Compound	System	Theory	Remark	Result
gas-phase dissociative electron attachment e⁻ + GeCl3(NHtBu) → GeCl3 + NHtBu⁻	-	B2GP-PLYP-D3(BJ)//ωB97X-D3(BJ)	not checked against measurements	reaction threshold energy from thermochemistry at 0 K 2.73 eV
amorphous InGaZnO4	O atom (bonded to 4 Zn; 3.94 Å from the defect) at interstitial H (charge +1; as a hydroxyl; nearest metals Zn at 2.4 Å, Ga at 2.5 Å, In at 2.8 Å, In at 2.9 Å and Zn at 2.9 Å)	LAK on r2SCAN geometries	such values missed their lab check; a learned potential made the glass; includes a lasting rearrangement of the glass; the sign means little, as η is near 1	oxygen-17 quadrupolar coupling C_Q 1.55 MHz
clean (110) facet of W	reaction HfCp(NMe2)3 → Hf(C5H5)(NMe2)2* + NMe2* (HfCp(NMe2)3 = (cyclopentadienyl)tris(dimethylamido)hafnium), 1.13 nm² of surface per supercell	r2SCAN+rVV10	this method missed its lab check on barriers; crowded by its periodic images	apparent barrier (transition state vs. separated reactants) -2.97 eV
adsorbate-free (111) surface of CoSi2 with Si/Co/Si as its top three atomic layers	C atom (bonded to 2 H, N and C; one of 2 alike) of intact adsorbed HNEt2, areal coverage of 0.91 per square nanometer	r2SCAN ΔSCF on r2SCAN+rVV10 geometries	not checked against measurements	core-level C 1s binding-energy shift (relative to C bonded to 2 H, N and C in gaseous HNEt2, after adding the adsorbate-free surface's work function) -0.02 eV; initial-state part of the C 1s shift (relative to C bonded to 2 H, N and C in gaseous HNEt2, after adding the adsorbate-free surface's work function) 2.15 eV; final-state (screening) part of the C 1s shift (relative to C bonded to 2 H, N and C in gaseous HNEt2, after adding the adsorbate-free surface's work function) -2.17 eV
H/Si(100)-(2×1) with H-Si-Si-H dimers	etch step (*Si)2(*SiH)CH + H(g) → (*Si)2CH2 + *SiH• (H• breaking the C-Si dimer bond, from the C side; C in place of the reacting Si atom), simulation box with 1.18 nm² in-plane area	r2SCAN+rVV10	-	ΔE_ZPE for forming the product from the separated reactants 0.25 eV
glassy Ta2O5	reaction Ta-O + HF → Ta-F + H-O of one molecule with one Ta-O bond, scission of a representative 2.07 Å bond, with 6 O around the attacked tantalum and 3 Ta around the leaving oxygen, whose other bonds lie 106° and 106° from it	r2SCAN on r2SCAN+rVV10 geometries	barely checked against measurements; a learned potential made the glass; other bonds change too; probably about 0.2 eV too low, to judge by coupled cluster on molecules; the search is unsure in glasses with a metal; the attacked bond doesn't fully break; a higher saddle may lie on the way	energy of the activated complex relative to the free gas and the bare glass 1.52 eV; barrier to reaction from the molecule's energetically most favourable state beside the bond 1.60 eV
clean (0001) facet of Ru	tetrakis(dimethylamido)hafnium adsorbed on a full inhibitor layer of ethanethiol (bound by EtSH → C2H5S* + ½ H2; 6.3 per nm²), less one molecule per cell,, 1.57 nm² of surface per supercell	r2SCAN+rVV10	not checked against measurements	molecular adsorption energy (negative if bound) -0.66 eV
gas-phase dissociative attachment (e + CF3CH=CHF → H + CF3CHCF⁻)	parent molecule: (E)-1,3,3,3-tetrafluoropropene	B2GP-PLYP-D3(BJ)//ωB97X-D3(BJ)	not checked against measurements	reaction threshold energy from thermochemistry at 0 K 2.47 eV
Pt(MeCp)Me3 adsorbed on bare monoclinic ZrO2(-111)	associative (non-dissociative) adsorption at 0.75 nm⁻²	r2SCAN+rVV10	-	min. d(H–Zr), adsorbate H to surface Zr 2.50 Å; largest change in Pt-C bond length on adsorption -0.031 Å; largest change in C-H bond length on adsorption 0.011 Å
amorphous multicomponent oxide with In, Ga and Zn cations in a mole ratio of 5:1:6	In atom (bonded to 5 O; 3.72 Å from the defect) at an O vacancy holding two H (charge +2; as one H on metal and a hydroxyl; the missing O was bonded to 1 In and 3 Zn; nearest metals Zn at 1.8 Å, In at 2.0 Å, Zn at 2.4 Å, Zn at 2.4 Å and In at 3.6 Å)	HSE06 on r2SCAN geometries	such values missed their lab check, which had only other elements; a learned potential made the glass; includes a lasting rearrangement of the glass	nuclear quadrupole interaction constant C_Q(¹¹⁵In) 113 MHz
molybdenum incorporated at one Si lattice site 4.6 Å beneath the NiSi2(111) surface (Si-terminated)	Mo shifts off the site during geometry optimization	rev-vdW-DF2	-	height h of Mo above the top atoms of the bare surface -2.24 Å; Mo displacement from the ideal lattice site 2.38 Å; nearest Mo–Si separation 2.45 Å; nearest Mo–Ni separation 2.73 Å; net Bader charge of Mo 0.10 e; maximum displacement of the host atoms 0.30 Å
α-quartz SiO2	interstitial iron, charge +1, spin 3/2, about C2 symmetry, nucleus: Fe with 4 O at 2.11 Å, part of the defect and with the most spin	PBEsol on HSE06 geometries	transition-metal guests' couplings missed their lab check; the orbital term is left out, and may be large	A_iso(⁵⁷Fe) -29.3 MHz; anisotropic ⁵⁷Fe hyperfine coupling constant b (A∥ = a + 2b) -1.68 MHz